Within GGA-PBE, BiAu₂Pb₆Ag₆Sb (space group Amm2) (remark: doubtful: it includes the strain energy of another functional's geometry) is found to have an energy of mixing from Ag3Pb3AuSb and Ag3Pb3AuBi in the Pmm2 structure of 1.584 meV/atom.